HfO2: monoclinic HfO2 with 1 O and 4 H added, in charge state +2, structure b46388 by PBEsol -> relative energy (starting structure = 0) -0.26 eV
Si: silicon with 1 B added and 3 Si removed, in charge state −1, structure 183dfd by PBEsol -> relative energy (starting structure = 0) -2.19 eV